First-principles data

Task: estimate the r2SCAN (our DFT code, free layers: 2, k points: 12, layers: 4) result for oxygen on a monolayer of Ti on Tc(0001) at +4% strain.
Answer: adsorption energy of oxygen at a coverage of 1/4 ML -6.89 eV

Task: estimate the RPA (GPAW, cutoff ev: 380) result for the O/Sc(0001) system at an applied strain of +3%.
Answer: adsorption energy of oxygen at a coverage of 1/4 ML -6.66 eV and differential E_ad of O (θ from 1/4 to 1/2 ML) -6.68 eV

Task: estimate the r2SCAN (our DFT code, four layers) result for chemisorbed O on 1 ML W/Mo(110) strained by -2%.
Answer: adsorption energy of oxygen at a coverage of 1/4 ML -4.22 eV and differential E_ad of O (θ from 1/4 to 1/2 ML) -4.16 eV

Q: What does r2SCAN (VASP, free layers: 3, k points: 12, layers: 4) give for O adsorbed on monolayer Rh on Ag(111)?
A: The adsorption energy of oxygen at a coverage of 1/4 ML is -3.20 eV.

Task: estimate the PET-MAD (a learned potential) result for oxygen on a monolayer of Al on Mo(110).
Answer: adsorption energy of oxygen at a coverage of 1/4 ML -5.43 eV, differential E_ad of O (θ from 1/4 to 1/2 ML) -5.24 eV, differential O adsorption energy from 1/2 to 1 ML -6.11 eV and ω_⊥ of adsorbed O at θ = 1/4 ML 353 cm^-1

Task: estimate the BEEF-vdW (VASP) result for chemisorbed O on 1 ML Rh/Au(111) strained by +1%.
Answer: adsorption energy of oxygen at a coverage of 1/4 ML -2.92 eV and differential E_ad of O (θ from 1/4 to 1/2 ML) -2.27 eV

Task: estimate the the mean of r2SCAN and BEEF-vdW result for oxygen on a monolayer of Rh on Ir(111) at +3% strain.
Answer: adsorption energy of oxygen at a coverage of 1/4 ML -2.11 eV, work function change at 1/4 ML 0.33 eV and swap energy of the two topmost layers of the oxygen-covered surface 0.19 eV/atom

Q: What does the mean of r2SCAN and BEEF-vdW give for O adsorbed on monolayer Cu on Pd(111)?
A: The adsorption energy of oxygen at a coverage of 1/4 ML is -1.81 eV, the differential E_ad of O (θ from 1/4 to 1/2 ML) is -0.96 eV and the swap energy of the two topmost layers of the oxygen-covered surface is 0.13 eV/atom.

Task: estimate the the mean of r2SCAN and BEEF-vdW result for chemisorbed O on 1 ML of Re on Os-covered Pt(111) strained by +2%.
Answer: adsorption energy of oxygen at a coverage of 1/4 ML -3.72 eV, differential E_ad of O (θ from 1/4 to 1/2 ML) -3.60 eV, differential O adsorption energy from 1/2 to 1 ML -3.28 eV, work function change at 1/4 ML -0.10 eV and swap energy of the two topmost layers of the oxygen-covered surface 0.18 eV/atom

Q: What does the mean of r2SCAN and BEEF-vdW give for O/Ni/Co/Ni(111)?
A: The adsorption energy of oxygen at a coverage of 1/4 ML is -2.19 eV, the differential E_ad of O (θ from 1/4 to 1/2 ML) is -1.18 eV, the differential O adsorption energy from 1/2 to 1 ML is 0.32 eV, the work function change at 1/4 ML is 0.99 eV, the ω_⊥ of adsorbed O at θ = 1/4 ML is 498 cm^-1 and the swap energy of the two topmost layers of the oxygen-covered surface is -0.064 eV/atom.

Task: estimate the r2SCAN (VASP, four layers) result for oxygen on a monolayer of Cu on Rh(111).
Answer: adsorption energy of oxygen at a coverage of 1/4 ML -2.16 eV and differential E_ad of O (θ from 1/4 to 1/2 ML) -1.02 eV

Q: What does r2SCAN (VASP, four layers) give for chemisorbed O on 1 ML Ru/Ag(111) strained by -1%?
A: The adsorption energy of oxygen at a coverage of 1/4 ML is -4.13 eV and the work function change at 1/4 ML is -0.25 eV.

Task: estimate the the mean of r2SCAN and BEEF-vdW result for the O-covered Ru–Tc–Ru(0001) surface under a strain of +2%.
Answer: adsorption energy of oxygen at a coverage of 1/4 ML -3.01 eV, differential E_ad of O (θ from 1/4 to 1/2 ML) -2.24 eV and swap energy of the two topmost layers of the oxygen-covered surface -0.23 eV/atom

Task: estimate the the mean of r2SCAN and BEEF-vdW result for oxygen on Pt(111) at +0.5% strain.
Answer: adsorption energy of oxygen at a coverage of 1/4 ML -1.11 eV, differential E_ad of O (θ from 1/4 to 1/2 ML) -0.6 eV, differential O adsorption energy from 1/2 to 1 ML 0.51 eV, work function change at 1/4 ML 0.13 eV, ω_⊥ of adsorbed O at θ = 1/4 ML 457 cm^-1 and swap energy of the two topmost layers of the oxygen-covered surface 0.00 eV/atom

Task: estimate the r2SCAN (VASP, four layers) result for the O/Pd(111) system at an applied strain of +3%.
Answer: adsorption energy of oxygen at a coverage of 1/4 ML -1.72 eV and ω_⊥ of adsorbed O at θ = 1/4 ML 419 cm^-1

Q: What does the mean of r2SCAN and BEEF-vdW give for oxygen on a monolayer of Tc on Re(0001)?
A: The adsorption energy of oxygen at a coverage of 1/4 ML is -3.70 eV, the work function change at 1/4 ML is 0.32 eV and the swap energy of the two topmost layers of the oxygen-covered surface is 0.20 eV/atom.

Task: estimate the r2SCAN (VASP, free layers: 2, k points: 12, layers: 4) result for O adsorbed on monolayer Ni on Cu(111).
Answer: adsorption energy of oxygen at a coverage of 1/4 ML -2.82 eV

Q: What does the mean of r2SCAN and BEEF-vdW give for chemisorbed O on 1 ML Re/Rh(111) strained by +3%?
A: The adsorption energy of oxygen at a coverage of 1/4 ML is -3.55 eV, the work function change at 1/4 ML is -0.09 eV and the swap energy of the two topmost layers of the oxygen-covered surface is 0.22 eV/atom.

Task: estimate the BEEF-vdW (Quantum ESPRESSO, free layers: 3, k points: 12, layers: 6) result for oxygen on a monolayer of Ir on Pd(111) at -3% strain.
Answer: adsorption energy of oxygen at a coverage of 1/4 ML -1.95 eV and differential E_ad of O (θ from 1/4 to 1/2 ML) -1.46 eV

Task: estimate the PET-MAD (a learned potential) result for chemisorbed O on 1 ML Al/W(110) strained by -3.2%.
Answer: adsorption energy of oxygen at a coverage of 1/4 ML -5.27 eV, differential E_ad of O (θ from 1/4 to 1/2 ML) -5.00 eV, differential O adsorption energy from 1/2 to 1 ML -6.01 eV and ω_⊥ of adsorbed O at θ = 1/4 ML 395 cm^-1

Task: estimate the BEEF-vdW (VASP, free layers: 3, k points: 12, layers: 6) result for chemisorbed O on 1 ML Re/W(110) strained by -3%.
Answer: adsorption energy of oxygen at a coverage of 1/4 ML -3.12 eV and differential E_ad of O (θ from 1/4 to 1/2 ML) -2.93 eV

Q: What does HSE06 (VASP, free layers: 2, k points: 12, layers: 4) give for O/Al/Ir/Al(111)?
A: The adsorption energy of oxygen at a coverage of 1/4 ML is -4.63 eV and the work function change at 1/4 ML is 0.10 eV.

Task: estimate the the mean of r2SCAN and BEEF-vdW result for the O/Nb(110) system at an applied strain of +1.5%.
Answer: adsorption energy of oxygen at a coverage of 1/4 ML -4.90 eV, differential E_ad of O (θ from 1/4 to 1/2 ML) -4.64 eV, differential O adsorption energy from 1/2 to 1 ML -3.95 eV, work function change at 1/4 ML -0.10 eV, ω_⊥ of adsorbed O at θ = 1/4 ML 461 cm^-1 and swap energy of the two topmost layers of the oxygen-covered surface 0.00 eV/atom

Task: estimate the BEEF-vdW (VASP, cutoff ev: 650) result for the O/Ag(111) system at an applied strain of +2%.
Answer: adsorption energy of oxygen at a coverage of 1/4 ML -0.28 eV and ω_⊥ of adsorbed O at θ = 1/4 ML 323 cm^-1